* B1 C1 Ga1 Rh2 Y1 in Fmm2: HSE atomic volume 14.4 Å³ per atom
* Mg1 Se1 Te2 Zn2 in Imm2, shear strain of +4.5% between the [100] and [010] directions: GGA-PBEsol (remark: without LO-TO splitting) ω_max(Γ) 271 cm^-1
* Cs1 La1 O6 Ti2 in C2/m: SCAN (remark: doubtful: it includes the strain energy of another functional's geometry) formation energy per atom -3.27 eV atom⁻¹
* Ag1 Cu5 Ru2 in P4/mmm: MS1 formation energy per atom 0.29 eV atom⁻¹
* SnPt3S8 in P-3m1: MVS calculated bandgap 1.13 eV
* Ag3 Ga1 in Pm3̄m, +1.6% biaxial strain parallel to (111), zero out-of-plane strain: r²SCAN (remark: without LO-TO splitting) ω_max(Γ) 148 cm^-1
* Sn3Zn2SeSTe3 in Cm, on the lattice of Pb3Zn2SeSTe3: TM calculated direct band gap 0.874 eV
* Mn1 O3 Pt1 in R3̄: MACE-MPA-0 (machine-learned potential) lowest zone-center optical phonon frequency (negative if imaginary) 128.0 cm^-1